Simulation summary

Within DFT (PBEsol), the (11-20) surface of MgZnTe2 (P3m1) (6.6 Å film) is found to have an avg. NN distance rNN of 2.633 angstrom, an extent of the slab's atomic coordinates along the surface normal of 4.900 angstrom and a minimum nearest-neighbour distance of 2.563 angstrom.